Relaxed structures from a DFT study of these cases:
- HfCl4 adsorbed on a full inhibitor layer of butanethiol (bound by BuSH + OH* → C4H9S* + H2O; 5.5 per nm²) on hydroxylated wurtzite ZnO(0001), with 5.6 bridging OH per nm²
- the reaction [C4H9S]* + HfCl4 → Cl* + [C4H9S]HfCl3* at a full inhibitor layer of butanethiol (bound by BuSH + OH* → C4H9S* + H2O; 5.5 per nm²) on hydroxylated wurtzite ZnO(0001), with 5.6 bridging OH per nm²
- the reaction HfCl4 → HfCl3* + Cl* at a full inhibitor layer of butanethiol (bound by BuSH + OH* → C4H9S* + H2O; 5.5 per nm²) on hydroxylated wurtzite ZnO(0001), with 5.6 bridging OH per nm²
- HfCl4 adsorbed on a full inhibitor layer of butanethiol (bound by BuSH + OH* → C4H9S* + H2O; 5.5 per nm²), less one molecule per cell, on hydroxylated wurtzite ZnO(0001), with 5.6 bridging OH per nm²
- the reaction O-H* + HfCl4 → O-HfCl3* + HCl at a full inhibitor layer of butanethiol (bound by BuSH + OH* → C4H9S* + H2O; 5.5 per nm²), less one molecule per cell, on hydroxylated wurtzite ZnO(0001), with 5.6 bridging OH per nm²
- the reaction HfCl4 → HfCl3* + Cl* at a full inhibitor layer of butanethiol (bound by BuSH + OH* → C4H9S* + H2O; 5.5 per nm²), less one molecule per cell, on hydroxylated wurtzite ZnO(0001), with 5.6 bridging OH per nm²
- the reaction [C4H9S]* + HfCl4 → Cl* + [C4H9S]HfCl3 at a full inhibitor layer of butanethiol (bound by BuSH + OH* → C4H9S* + H2O; 5.5 per nm²), less one molecule per cell, on hydroxylated wurtzite ZnO(0001), with 5.6 bridging OH per nm²

They can include metastable forms and reference structures, such as a clean host or a free molecule. Learned potentials proposed many of the starting structures, and made any amorphous part.

A slab (C28Cl4H72HfO65S7Zn64), relaxed in r2SCAN+rVV10 with the first 72 atoms held:
241
Lattice="12.9027 0 0 -6.4513 11.174 0 0 0 35" pbc="T T F"
H -0.041 1.796 6
H 6.411 1.796 6
H -1.653 4.59 6
H 4.798 4.59 6
H -3.266 7.383 6
H 3.185 7.383 6
H -4.879 10.177 6
H 1.572 10.177 6
O -0.044 1.796 6.964
O 3.194 1.811 6.997
O 6.407 1.796 6.964
O 9.645 1.811 6.997
O -1.657 4.589 6.964
O 1.581 4.605 6.997
O 4.794 4.589 6.964
O 8.033 4.605 6.997
O -3.27 7.383 6.964
O -0.032 7.398 6.997
O 3.182 7.383 6.964
O 6.42 7.398 6.997
O -4.883 10.176 6.964
O -1.644 10.192 6.997
O 1.569 10.176 6.964
O 4.807 10.192 6.997
Zn 4.696 0.817 7.592
Zn 11.148 0.817 7.592
Zn 1.662 0.919 7.625
Zn 8.113 0.919 7.625
Zn 3.084 3.61 7.592
Zn 9.535 3.61 7.592
Zn 0.049 3.712 7.625
Zn 6.5 3.712 7.625
Zn 1.471 6.404 7.592
Zn 7.922 6.404 7.592
Zn -1.564 6.506 7.625
Zn 4.887 6.506 7.625
Zn -0.142 9.197 7.592
Zn 6.309 9.197 7.592
Zn -3.177 9.299 7.625
Zn 3.275 9.299 7.625
O 1.54 0.836 9.559
O 7.991 0.836 9.559
O 4.808 0.884 9.586
O 11.26 0.884 9.586
O -0.073 3.629 9.559
O 6.379 3.629 9.559
O 3.196 3.677 9.586
O 9.647 3.677 9.586
O -1.686 6.423 9.559
O 4.766 6.423 9.559
O 1.583 6.471 9.586
O 8.034 6.471 9.586
O -3.298 9.216 9.559
O 3.153 9.216 9.559
O -0.03 9.264 9.586
O 6.421 9.264 9.586
Zn 3.163 1.796 10.166
Zn 9.615 1.796 10.166
Zn 1.551 4.59 10.166
Zn 8.002 4.59 10.166
Zn -0.062 7.383 10.166
Zn 6.389 7.383 10.166
Zn -1.675 10.177 10.166
Zn 4.776 10.177 10.166
Zn -0.034 1.787 10.272
Zn 6.417 1.787 10.272
Zn -1.647 4.58 10.272
Zn 4.804 4.58 10.272
Zn -3.26 7.374 10.272
Zn 3.191 7.374 10.272
Zn -4.873 10.168 10.272
Zn 1.578 10.168 10.272
O 1.533 4.516 12.129
O 8.024 4.585 12.144
O -0.031 7.426 12.134
O 6.402 7.377 12.129
O 3.183 1.793 12.164
O 6.384 1.773 12.243
O 9.603 1.805 12.168
O -1.676 4.576 12.231
O 4.795 4.615 12.202
O -3.245 7.362 12.183
O 3.163 7.389 12.186
O 4.784 10.142 12.15
O -4.857 10.166 12.202
O -1.647 10.193 12.167
O 1.55 10.186 12.234
O -0.061 1.802 12.259
Zn 1.546 6.401 12.714
Zn 1.596 0.85 12.802
Zn 11.187 0.821 12.768
Zn 3.173 3.665 12.806
Zn 6.418 3.671 12.783
Zn -1.613 6.472 12.802
Zn 4.792 6.496 12.809
Zn 8.014 6.458 12.795
Zn -3.23 9.219 12.814
Zn 3.169 9.236 12.844
Zn 6.417 9.221 12.803
Zn 4.75 0.843 12.894
Zn 8.026 0.868 12.88
Zn -0.061 3.699 12.9
Zn 9.595 3.656 12.878
Zn -0.076 9.249 12.9
O 1.571 6.225 14.617
O 6.402 3.674 14.733
O -1.495 6.505 14.724
O 8.059 6.511 14.722
O 4.712 6.563 14.744
O -3.197 9.134 14.731
O 1.544 0.829 14.783
O 11.194 0.774 14.766
O 3.279 3.695 14.757
O 3.136 9.204 14.791
O 6.492 9.231 14.751
O 4.699 0.863 14.926
O 8.02 0.883 14.865
O -0.147 3.659 14.925
O 9.558 3.658 14.877
O -0.084 9.255 14.909
Zn -0.1 1.75 15.106
Zn 6.359 1.813 15.334
Zn 4.829 4.701 15.32
Zn 0.109 7.343 15.424
Zn 3.066 7.334 15.444
Zn 4.824 10.1 15.447
Zn 3.101 1.851 15.531
Zn -1.731 4.696 15.514
Zn 7.96 4.685 15.488
Zn -3.192 7.308 15.465
Zn 6.377 7.412 15.541
Zn -4.824 10.13 15.455
Zn 1.553 10.161 15.472
Zn 9.638 1.811 15.563
Zn 1.613 4.494 15.594
Zn -1.767 10.142 15.661
S 6.374 5.602 17.056
S 1.596 6.772 17.215
S 1.922 2.787 17.336
S -2.881 5.75 17.282
S 4.83 8.901 17.396
S -3.743 9.632 17.397
H 3.045 9.918 17.443
O 2.141 10.338 17.381
Cl 6.86 2.473 17.57
S 10.273 1.346 17.776
Cl -0.679 10.717 17.837
H -1.146 3.22 18.015
H 4.176 2.877 18.203
H -1.458 7.415 18.296
H 3.355 4.431 18.372
C 3.241 3.353 18.503
H -0.828 5.779 18.552
C -1.733 6.392 18.569
H 7.371 7.062 18.624
H 5.907 10.707 18.566
Hf 7.942 0.549 18.704
C 11.051 2.725 18.691
C 6.608 6.286 18.736
H 3.336 0.329 18.753
H 2.383 8.35 18.812
H 6.738 9.166 18.82
C 5.759 9.647 18.783
C 1.684 7.52 18.88
C -3.722 10.618 18.944
H 10.269 3.431 18.962
H 5.659 6.772 18.975
H 0.699 7.933 19.094
H -4.739 10.938 19.18
H -0.205 1.684 19.603
H 8.004 4.895 19.574
H -2.211 9.288 19.606
H 3.129 6.173 19.721
H 6.337 4.426 19.78
C 7.008 5.286 19.792
C -1.133 2.179 19.917
C -2.397 6.358 19.932
H -3.305 6.966 19.9
H 2.678 1.952 20.039
C 2.928 3.013 19.951
H 1.463 5.667 19.953
C 2.123 6.543 19.955
C -3.095 9.761 20.037
C 5.001 9.461 20.084
H 4.069 10.04 20.054
H -2.721 5.337 20.158
H 4.7 8.412 20.185
H 2.044 3.568 20.28
H -3.791 8.953 20.295
H 11.14 1.422 20.395
Cl 8.401 2.184 20.44
H 5.002 2.804 20.487
H -0.211 4.046 20.467
Cl 1.145 10.272 20.559
H 4.348 4.407 20.753
H -1.101 7.858 20.775
C -0.825 3.267 20.936
C 4.117 3.341 20.851
H 4.294 0.253 21.027
C -1.466 6.856 21.03
H -0.581 6.213 21.064
H 7.611 6.848 21.149
H -1.766 3.745 21.228
C 6.98 5.949 21.168
H 6.19 10.892 21.154
C 2.123 7.191 21.338
H 2.804 8.045 21.337
H 6.718 9.234 21.34
C 5.827 9.869 21.293
C -2.678 10.503 21.306
H 5.961 6.306 21.372
H 1.135 7.611 21.537
H 1.871 0.268 21.805
H -1.931 9.895 21.826
H 0.827 2.261 21.925
H 8.464 4.691 22.118
C -0.131 2.722 22.176
C 3.886 2.995 22.315
H 6.819 4.126 22.327
C 7.438 5.024 22.285
H 3.51 5.832 22.315
C -3.83 10.791 22.258
C 2.499 6.225 22.448
C -2.127 6.882 22.4
H -3.024 7.509 22.393
H 3.83 1.917 22.455
H 1.815 5.371 22.471
H -4.332 9.863 22.542
C 5.048 9.774 22.597
H 4.153 10.4 22.561
H -0.75 1.962 22.66
H 2.957 3.427 22.687
H -2.43 5.879 22.71
H 4.725 8.747 22.786
H 4.7 3.366 22.941
H 0.061 3.511 22.907
H 2.965 0.096 23.176
H -1.45 7.277 23.16
H 7.394 5.52 23.257
H 2.458 6.71 23.425
H 5.653 10.095 23.447

A slab (C28H72O65S7Zn64), relaxed in r2SCAN+rVV10 with the first 72 atoms held:
236
Lattice="12.9027 0 0 -6.4513 11.174 0 0 0 30" pbc="T T F"
H -0.041 1.796 6
H 6.411 1.796 6
H -1.653 4.59 6
H 4.798 4.59 6
H -3.266 7.383 6
H 3.185 7.383 6
H -4.879 10.177 6
H 1.572 10.177 6
O -0.044 1.796 6.964
O 3.194 1.811 6.997
O 6.407 1.796 6.964
O 9.645 1.811 6.997
O -1.657 4.589 6.964
O 1.581 4.605 6.997
O 4.794 4.589 6.964
O 8.033 4.605 6.997
O -3.27 7.383 6.964
O -0.032 7.398 6.997
O 3.182 7.383 6.964
O 6.42 7.398 6.997
O -4.883 10.176 6.964
O -1.644 10.192 6.997
O 1.569 10.176 6.964
O 4.807 10.192 6.997
Zn 4.696 0.817 7.592
Zn 11.148 0.817 7.592
Zn 1.662 0.919 7.625
Zn 8.113 0.919 7.625
Zn 3.084 3.61 7.592
Zn 9.535 3.61 7.592
Zn 0.049 3.712 7.625
Zn 6.5 3.712 7.625
Zn 1.471 6.404 7.592
Zn 7.922 6.404 7.592
Zn -1.564 6.506 7.625
Zn 4.887 6.506 7.625
Zn -0.142 9.197 7.592
Zn 6.309 9.197 7.592
Zn -3.177 9.299 7.625
Zn 3.275 9.299 7.625
O 1.54 0.836 9.559
O 7.991 0.836 9.559
O 4.808 0.884 9.586
O 11.26 0.884 9.586
O -0.073 3.629 9.559
O 6.379 3.629 9.559
O 3.196 3.677 9.586
O 9.647 3.677 9.586
O -1.686 6.423 9.559
O 4.766 6.423 9.559
O 1.583 6.471 9.586
O 8.034 6.471 9.586
O -3.298 9.216 9.559
O 3.153 9.216 9.559
O -0.03 9.264 9.586
O 6.421 9.264 9.586
Zn 3.163 1.796 10.166
Zn 9.615 1.796 10.166
Zn 1.551 4.59 10.166
Zn 8.002 4.59 10.166
Zn -0.062 7.383 10.166
Zn 6.389 7.383 10.166
Zn -1.675 10.177 10.166
Zn 4.776 10.177 10.166
Zn -0.034 1.787 10.272
Zn 6.417 1.787 10.272
Zn -1.647 4.58 10.272
Zn 4.804 4.58 10.272
Zn -3.26 7.374 10.272
Zn 3.191 7.374 10.272
Zn -4.873 10.168 10.272
Zn 1.578 10.168 10.272
O -0.034 7.407 12.144
O 4.796 10.125 12.128
O -1.692 10.189 12.14
O 6.396 1.708 12.212
O -0.051 1.805 12.224
O 3.139 1.815 12.156
O 9.624 1.799 12.152
O -1.677 4.569 12.217
O 1.519 4.559 12.155
O 4.822 4.632 12.206
O 8.007 4.585 12.155
O -3.302 7.35 12.208
O 3.187 7.373 12.223
O 6.393 7.382 12.166
O -4.834 10.222 12.213
O 1.568 10.171 12.207
Zn 6.413 3.6 12.74
Zn 11.226 0.814 12.751
Zn 4.715 0.854 12.849
Zn 9.595 3.645 12.841
Zn 3.184 3.684 12.759
Zn 1.558 6.422 12.769
Zn -1.642 6.458 12.753
Zn -3.246 9.221 12.846
Zn -0.087 9.283 12.801
Zn 6.444 9.259 12.776
Zn 8.057 0.847 12.871
Zn 1.558 0.895 12.902
Zn -0.073 3.657 12.899
Zn 7.973 6.433 12.854
Zn 4.806 6.483 12.901
Zn 3.181 9.255 12.851
O 11.251 0.685 14.686
O 6.402 3.444 14.659
O 3.284 3.805 14.703
O 1.565 6.363 14.748
O -1.562 6.473 14.689
O 6.605 9.319 14.72
O 8.15 0.837 14.827
O 4.589 0.916 14.821
O 9.566 3.66 14.835
O -3.207 9.095 14.772
O -0.14 9.302 14.763
O 3.154 9.27 14.79
O 1.495 0.955 14.898
O -0.157 3.672 14.888
O 7.931 6.413 14.853
O 4.784 6.514 14.902
Zn -0.001 7.435 15.231
Zn 6.392 1.619 15.366
Zn 9.736 1.772 15.441
Zn 1.567 4.542 15.442
Zn 4.936 4.596 15.385
Zn -3.244 7.276 15.433
Zn 4.865 10.038 15.412
Zn -4.709 10.23 15.438
Zn -0.195 1.773 15.508
Zn 3.09 1.989 15.48
Zn 7.907 4.513 15.468
Zn -1.752 4.669 15.491
Zn 3.129 7.413 15.477
Zn 6.437 7.499 15.521
Zn 1.478 10.149 15.594
Zn -1.678 10.257 15.662
O 6.414 0.098 16.7
S 1.566 8.067 17.146
S 11.169 1.569 17.334
S 1.917 3.181 17.331
S 6.418 4.194 17.262
S -2.888 5.822 17.297
S 5.238 8.559 17.311
S -3.321 10.039 17.401
H 6.436 0.269 17.646
H 3.566 4.877 17.894
H -1.322 7.552 17.969
H 3.85 1.051 18.13
H 6.973 10.012 18.186
H -1.03 3.672 18.267
C -1.662 6.615 18.415
C 3.058 4.086 18.452
H -0.796 5.951 18.491
H 2.274 10.567 18.463
C 3.288 0.238 18.599
H 7.454 5.909 18.564
C 6.065 9.571 18.601
C -1.613 2.832 18.652
C 6.61 5.239 18.747
H 2.286 0.622 18.81
H 3.825 3.38 18.781
H 5.366 10.384 18.812
H 10.28 3.193 18.855
H 5.711 5.848 18.856
C 2.004 8.484 18.872
H 3.068 8.252 18.969
H 0.667 10.14 19.046
C 1.736 9.942 19.187
H 1.549 5.365 19.288
H 1.433 7.824 19.529
H 0.074 1.954 19.614
C 2.317 4.667 19.643
H -1.484 10.562 19.638
H -3.099 7.577 19.679
H 7.16 8.048 19.654
H 7.743 3.759 19.815
C -2.264 6.873 19.784
C -0.936 2.271 19.893
C 6.376 8.784 19.859
C -2.476 10.965 19.876
C 6.855 4.382 19.978
H 8.922 1.266 20.118
H 6.017 3.686 20.104
H 3.788 6.176 20.077
H 11.434 1.375 20.233
H 1.79 3.862 20.167
H -2.681 5.94 20.181
H 5.488 8.219 20.169
H -0.795 8.342 20.346
H -3.036 10.134 20.32
H 4.767 1.7 20.471
H -0.536 4.257 20.622
C 3.262 5.375 20.609
C 2.138 10.355 20.597
H 7.28 0.912 20.652
H -5.221 10.287 20.678
C 8.333 0.667 20.819
H -0.407 6.705 20.849
C -1.231 7.424 20.76
H 3.201 10.132 20.753
C 4.108 0.927 20.886
H 4.032 4.667 20.936
H 3.13 1.404 21.022
C -0.877 3.298 21.027
C 6.811 9.703 20.998
H 9.894 3.754 21.056
C 7.026 5.211 21.246
H 7.941 5.809 21.166
H 6.017 10.431 21.197
H 6.202 5.928 21.325
H 1.584 9.759 21.331
H 1.83 6.719 21.536
C 10.696 3.486 21.748
H 8.591 0.983 21.831
H -0.119 2.989 21.754
C 2.549 5.949 21.826
C -1.815 7.706 22.136
H 7.929 8.201 22.095
H -2.595 8.469 22.079
H -0.854 11.112 22.117
C 4.641 0.455 22.232
H 10.397 2.565 22.252
C 7.138 8.934 22.271
H 7.886 3.618 22.442
H 1.999 5.17 22.362
H -2.147 4.275 22.501
C 7.074 4.345 22.498
H 3.255 6.403 22.526
H 6.142 3.785 22.616
H -2.267 6.806 22.561
H 6.262 8.387 22.63
H -2.506 10.929 22.7
H -1.054 8.061 22.834
H 4.792 1.288 22.92
H -5.434 9.599 23.072
H 7.221 4.944 23.399

A slab (C28Cl4H72HfO65S7Zn64), relaxed in r2SCAN+rVV10 with the first 72 atoms held:
241
Lattice="12.9027 0 0 -6.4513 11.174 0 0 0 35" pbc="T T F"
H -0.041 1.796 6
H 6.411 1.796 6
H -1.653 4.59 6
H 4.798 4.59 6
H -3.266 7.383 6
H 3.185 7.383 6
H -4.879 10.177 6
H 1.572 10.177 6
O -0.044 1.796 6.964
O 3.194 1.811 6.997
O 6.407 1.796 6.964
O 9.645 1.811 6.997
O -1.657 4.589 6.964
O 1.581 4.605 6.997
O 4.794 4.589 6.964
O 8.033 4.605 6.997
O -3.27 7.383 6.964
O -0.032 7.398 6.997
O 3.182 7.383 6.964
O 6.42 7.398 6.997
O -4.883 10.176 6.964
O -1.644 10.192 6.997
O 1.569 10.176 6.964
O 4.807 10.192 6.997
Zn 4.696 0.817 7.592
Zn 11.148 0.817 7.592
Zn 1.662 0.919 7.625
Zn 8.113 0.919 7.625
Zn 3.084 3.61 7.592
Zn 9.535 3.61 7.592
Zn 0.049 3.712 7.625
Zn 6.5 3.712 7.625
Zn 1.471 6.404 7.592
Zn 7.922 6.404 7.592
Zn -1.564 6.506 7.625
Zn 4.887 6.506 7.625
Zn -0.142 9.197 7.592
Zn 6.309 9.197 7.592
Zn -3.177 9.299 7.625
Zn 3.275 9.299 7.625
O 1.54 0.836 9.559
O 7.991 0.836 9.559
O 4.808 0.884 9.586
O 11.26 0.884 9.586
O -0.073 3.629 9.559
O 6.379 3.629 9.559
O 3.196 3.677 9.586
O 9.647 3.677 9.586
O -1.686 6.423 9.559
O 4.766 6.423 9.559
O 1.583 6.471 9.586
O 8.034 6.471 9.586
O -3.298 9.216 9.559
O 3.153 9.216 9.559
O -0.03 9.264 9.586
O 6.421 9.264 9.586
Zn 3.163 1.796 10.166
Zn 9.615 1.796 10.166
Zn 1.551 4.59 10.166
Zn 8.002 4.59 10.166
Zn -0.062 7.383 10.166
Zn 6.389 7.383 10.166
Zn -1.675 10.177 10.166
Zn 4.776 10.177 10.166
Zn -0.034 1.787 10.272
Zn 6.417 1.787 10.272
Zn -1.647 4.58 10.272
Zn 4.804 4.58 10.272
Zn -3.26 7.374 10.272
Zn 3.191 7.374 10.272
Zn -4.873 10.168 10.272
Zn 1.578 10.168 10.272
O 8.033 4.612 12.124
O 6.414 7.388 12.145
O -1.662 10.178 12.149
O 4.788 10.159 12.138
O 6.366 1.741 12.232
O -0.065 1.797 12.227
O 3.145 1.796 12.159
O 9.635 1.81 12.158
O -1.667 4.576 12.214
O 1.538 4.578 12.154
O 4.791 4.624 12.183
O -3.252 7.331 12.21
O -0.03 7.387 12.177
O 3.168 7.359 12.227
O -4.833 10.204 12.205
O 1.546 10.179 12.218
Zn 6.428 3.676 12.677
Zn 4.695 0.825 12.845
Zn 11.221 0.835 12.828
Zn 8.058 0.874 12.802
Zn 3.172 3.669 12.771
Zn 4.827 6.474 12.834
Zn -3.238 9.202 12.81
Zn 3.181 9.247 12.779
Zn 6.432 9.257 12.763
Zn 1.549 0.883 12.878
Zn -0.06 3.67 12.889
Zn 9.604 3.673 12.866
Zn -1.622 6.43 12.875
Zn 1.544 6.411 12.853
Zn 8.005 6.446 12.857
Zn -0.088 9.241 12.861
O 6.409 3.615 14.587
O 3.291 3.726 14.709
O -3.174 9.117 14.725
O 3.122 9.241 14.733
O 6.532 9.314 14.7
O 11.207 0.729 14.795
O 8.03 0.919 14.79
O -0.061 3.686 14.836
O 9.503 3.692 14.817
O -1.526 6.414 14.819
O 4.819 6.49 14.798
O 7.961 6.463 14.825
O -0.085 9.299 14.841
O 1.506 0.908 14.853
O 4.654 0.879 14.892
O 1.621 6.356 14.881
Zn 6.342 1.778 15.013
Zn 3.191 7.405 15.31
Zn 4.881 4.615 15.411
Zn 4.818 10.039 15.435
Zn -4.782 10.181 15.418
Zn 1.548 10.21 15.394
Zn -0.134 1.797 15.458
Zn 9.658 1.815 15.518
Zn 3.092 1.91 15.537
Zn 1.619 4.47 15.483
Zn -3.219 7.336 15.502
Zn 0.005 7.394 15.456
Zn 6.45 7.472 15.491
Zn 7.902 4.598 15.552
Zn -1.797 4.603 15.691
Zn -1.718 10.175 15.69
S 11.247 2.628 17.122
S 6.258 4.227 17.249
S 5.027 8.336 17.16
S -3.263 5.923 17.32
S -3.562 9.817 17.323
O -0.43 10.868 17.266
S 1.992 2.941 17.374
Cl 2.701 11.02 17.383
H 5.68 0.58 17.452
S 0.786 8.031 17.578
H 1.911 5.935 17.879
H 7.005 6.088 18.55
C 1.787 6.811 18.524
H 6.444 9.776 18.459
H 4.022 2.622 18.645
H 1.835 0.276 18.728
C 6.241 5.325 18.718
H 5.267 5.819 18.743
H 2.766 7.276 18.653
H -2.111 7.492 18.733
C 5.487 9.292 18.668
H 4.716 10.057 18.737
C 3.13 3.232 18.801
H 3.452 4.275 18.784
H -1.336 5.913 18.752
C -2.3 6.419 18.802
C 11.034 2.793 18.932
Hf 0.722 10.322 18.917
C -3.787 10.754 18.87
H 3.571 0.166 19.043
H 9.956 2.843 19.096
H -1.43 3.756 19.202
H -0.197 1.536 19.37
H 11.139 0.742 19.533
Cl 7.114 1.395 19.66
C 11.68 1.673 19.725
H 0.544 5.55 19.757
H 7.502 4.087 19.919
C 1.164 6.447 19.869
H 6.371 7.793 19.94
C 5.518 8.476 19.945
H -4.974 9.289 19.897
H 1.991 1.898 20.047
H 5.815 3.683 20.017
C 6.504 4.529 19.98
H 9.48 5.042 20.016
H 4.621 7.853 19.989
H -3.256 9.031 20.013
C -4.022 9.805 20.032
C 2.457 2.882 20.121
C -3.04 6.066 20.083
H 8.986 6.717 20.179
H 0.49 7.245 20.185
H 1.642 3.588 20.318
Cl 2.452 9.574 20.374
Cl -0.894 9.614 20.476
H 2.812 5.361 20.752
C 2.194 6.232 20.971
H 2.865 7.092 20.988
H 4.208 2.106 21.095
H 4.809 10.153 21.085
C 11.677 1.967 21.225
H -1.3 5.511 21.206
C 5.562 9.37 21.186
H 6.522 9.882 21.238
C 3.452 2.878 21.279
H 3.996 3.827 21.295
C 6.379 5.323 21.273
H 5.386 5.786 21.33
H 7.097 6.149 21.273
C -2.151 6.193 21.316
H 9.659 2.775 21.384
H -0.718 2.923 21.406
H -1.725 7.199 21.356
C -3.98 10.518 21.377
H -3.087 11.149 21.413
H 1.614 0.021 21.46
H 9.763 1.043 21.662
H -0.625 1.204 21.732
C 10.277 1.992 21.83
C 1.534 6.096 22.336
H 7.591 3.958 22.44
H 0.819 5.268 22.356
C 6.615 4.443 22.494
H 4.317 8.155 22.475
C 5.311 8.609 22.48
H -4.801 8.862 22.518
H -3.04 8.953 22.528
C 2.793 2.659 22.635
H 5.867 3.65 22.558
H 9.667 4.848 22.625
C -2.881 5.88 22.613
H 0.984 7.009 22.58
H 6.039 7.809 22.629
C -3.954 9.55 22.551
H 2.269 1.704 22.674
H -3.748 6.53 22.747
H 2.067 3.445 22.846
H 10.313 2.175 22.905
H 2.27 5.923 23.123
H 5.367 9.275 23.343
H 3.534 2.666 23.437
H 6.577 5.021 23.42
H -2.227 6.017 23.477
H -3.987 10.076 23.507
